Simulation summary

As2K2Pd [#63], (010) facet
functional: r²SCAN
semilocal ionisation energy: 1.96 eV
semilocal electron affinity: 1.00 eV